Ru2Al3 (space group I4/mmm), antisite mixing between the sublattices, long-range order parameter 0.50, where 1 is ordered and 0 random by DFT-PBEsol (remark: a cell changed shape, which a film might not allow) -> typical distance from Ru to the nearest Ru 2.73 Å, typical distance from Ru to the nearest Al 2.50 Å, typical distance from Al to the nearest Al 2.64 Å
H⁺ release in aqueous medium ([GeCl(OH)3] + H2O ⇄ [GeCl(OH)4]⁻ + H⁺) by LC-ωPBE-D3(BJ)/SMD//B3LYP-D4 with no outer waters and a literature proton hydration energy (remark: the same calculation in ωB97M-V/SMD missed its lab check; the method's mean absolute error on like measurements is 4.1 log units) -> pKa at 25 °C 6.7
6.25 cat.% Sc-doped tetragonal HfO2 (P42/nmc) with 1.56% compensating plus 1.56% uncompensated vacancies on the O sites, stress-free, one quasi-random Hf30Sc2O62 cell by r²SCAN+rVV10 (remark: not checked against measurements; the tetragonal cell is distorted, and is tetragonal only on average) -> Hill bulk modulus 190 GPa, Hill shear modulus 63 GPa
elementary step Al(C2H5)3* + IrF6* → Al(C2H5)3F* + IrF5* on Al/Ir-terminated IrAl(110) by harmonic transition-state theory on r²SCAN+rVV10//rev-vdW-DF2 (remark: the same calculation in rev-vdW-DF2 missed its lab check on barriers; a bond is so stretched that an adsorbate may be little more than its pieces; the barrier may be far too high, as the path may not begin at the reactant's lowest pose; only an estimate, as no saddle converged) -> log10 of the backward rate constant in s⁻¹ (300 °C, per site at unit coverages) -16.3
antipolar orthorhombic (Pbca) ZrO2 with Sm on 6.25% of the cation sites and compensating vacancies on 1.56% of the O sites, stress-free, one quasi-random Zr30Sm2O63 cell by r²SCAN+rVV10 (remark: not checked against measurements) -> energy relative to the polar Pca21 phase -7.9 meV per formula unit
InGaZnO4 (amorphous, low density, 4.75 g/cm³), Zn atom (neighbours O at 1.86, 1.88 and 2.02 Å; H at 1.65 Å; nearest metal Ga at 3.06 Å; 1.65 Å from the defect) at interstitial H (charge 0; as H on metal; nearest metals Zn at 1.6 Å, In at 2.1 Å, Zn at 3.2 Å, In at 3.5 Å and Ga at 3.6 Å) by LAK on r²SCAN geometries (remark: a learned potential made the glass; the structure isn't a minimum in HSE06; this form is never the stable one in HSE06) -> net s spin on the atom (in its PAW sphere) -0.018 electrons, net p spin on the atom (in its PAW sphere) 0.008 electrons, net d spin on the atom (in its PAW sphere) 0.113 electrons
TaSi2(s) formation via Ta(CH3)3Cl2(g) + 9/4 SiH3CH3(g) → TaSi2(s) + 1/4 SiCl2(g) + 21/4 CH4(g) + 3/2 HCl(g) by RPBE//rev-vdW-DF2 (remark: this method missed its lab check, putting depositions too far uphill) -> electronic reaction energy -3.16 eV, reaction free energy with each gas at 1 bar (200 °C) -4.65 eV, reaction free energy with each gas at 1 bar (300 °C) -5.01 eV, reaction free energy with each gas at 1 bar (400 °C) -5.36 eV
precursor complex in the gas-phase ligand metathesis of MoO2Br2 with Al(CH3)2Cl giving MoO2BrCl and Al(CH3)2Br, singlet by PW6B95-D3(BJ)//ωB97X-D3(BJ) (remark: not checked against measurements) -> enthalpy at 298 K relative to the separated reactants -80.6 kJ/mol
α-quartz silicon dioxide (space group P3_221), point defect F_O, net spin 0 μB at charge +1 and 1 μB at charge 0 by DFT-r2SCAN (remark: one charge is never the lowest (negative U); one vibration describes it poorly; such values missed their lab check) -> Huang Rhys factor (charge +1, from the geometry of charge 0) 52, effective phonon energy (charge +1, along the +1/0 configuration coordinate) 56 meV, effective phonon energy (charge 0, along the +1/0 configuration coordinate) 42 meV, emission width at 0 K (hole capture at charge 0) 0.64 eV
gas-phase dissociative electron attachment e⁻ + Si(CH2Ph)Cl3 → SiCl3 + CH2Ph⁻ by ωB97M-V//ωB97X-D3(BJ) (remark: not checked against measurements) -> thermochemical threshold energy at 0 K 2.68 eV
elementary step SiCl4* → SiCl3* + Cl* at the Co/Si-terminated (100) surface of CoSi by harmonic transition-state theory on rev-vdW-DF2 (remark: this method missed its lab check on barriers) -> log10 of the forward rate constant in s⁻¹ (200 °C) 7.2, log10 of the forward rate constant in s⁻¹ (300 °C) 8.1, log10 of the forward rate constant in s⁻¹ (400 °C) 8.8, log10 of the backward rate constant in s⁻¹ (300 °C, per site at unit coverages) -2.8, log10 of the reaction probability per collision from the gas (300 °C) -2.7
Ga-doped wurtzite Al0.67Sc0.33N with Ga on 8.33% of cation sites, (0001) film at +2% biaxial strain, one quasi-random Al28Sc16Ga4N48 cell, single domain by DFT-r2SCAN (remark: not checked against measurements) -> elastic constant C11 291 GPa, elastic constant C12 134 GPa, elastic constant C13 126 GPa, elastic constant C33 170 GPa, elastic constant C44 113 GPa
V_O near an interface of HfO2/SiO2/Si(001), 2.2 Å into the amorphous SiO2 from interface 4, the lower (001) face of Si against SiO2, at a site bonded to 2 Si by DFT-r2SCAN (remark: one site in one model; shallow levels aren't counted) -> stable charge across the gap of Si 0.00 e
gas-phase dissociative ionization e⁻ + TiCl3(OiPr) → TiCl2(OiPr) + Cl⁺ + 2 e⁻ by PBE0-D3(BJ)//ωB97X-D3(BJ) (remark: not checked against measurements) -> thermochemical threshold energy at 0 K 16.95 eV
pair of neutral Al and Br atoms in vacuum, lowest electronic state found, relative to the separate atoms by scalar-relativistic PBE0 (remark: not checked against measurements) -> interaction energy (0.5 Å apart) 938.2 eV, interaction energy (0.6 Å apart) 540.8 eV, interaction energy (0.7 Å apart) 314.8 eV, interaction energy (0.8 Å apart) 193.0 eV, interaction energy (0.9 Å apart) 124.9 eV, interaction energy (1 Å apart) 83.77 eV
an O vacancy near the interface of amorphous SiO2 on amorphous InGaZnO4 (model 2), 1.2 Å into the amorphous InGaZnO4 from interface 1, at a site bonded to 1 In + 2 Zn by DFT-HSE06 (remark: one site in one model; one charge is only metastable; the defect moves or rebonds away from this site; a nearby site is lower; not converged with the cell's size; a lower structure may be missing; this method missed its lab check) -> transition level above valence band of amorphous InGaZnO4 (+2/+1) 3.63 eV, transition level below conduction band of amorphous InGaZnO4 (+2/+1) -1.01 eV, transition level above valence band of amorphous SiO2 (+2/+1) 5.10 eV, transition level below conduction band of amorphous SiO2 (+2/+1) 2.37 eV